Computed values

HSE06 hybrid DFT gives a carbon dopant on an oxygen site paired with a fluorine dopant on an oxygen site in c-In$_2$O$_3$ (charge 0, spin 1/2, about C1 symmetry, nucleus: In with 5 O at 2.15 to 2.33 Å and 1 C at 2.21 Å, 2.21 Å from the atom with the most spin) (remark: this charge is never the stable one) a quadrupolar coupling constant C$_Q$ of ¹¹⁵In of -165 MHz, an EFG asymmetry parameter η of 0.38, a Voronoi spin population of the atom of 0.014 electrons, a s contribution to the site's PAW-sphere spin magnetisation of 0.001 electrons, a N$_p$↑ − N$_p$↓ in the atom's PAW sphere of 0.009 electrons and a d contribution to the site's PAW-sphere spin magnetisation of 0.006 electrons.